Within r2SCAN, Pd3RhFe2 [Cmmm] is found to have a log-log slope of magnetic moment versus volume of 0.33 and a bulk modulus (K) of 189 GPa.
Within r2SCAN, Heusler GaMnCo2 is found to have a log-log slope of magnetic moment versus volume of 1.11 and a bulk modulus (K) of 188 GPa.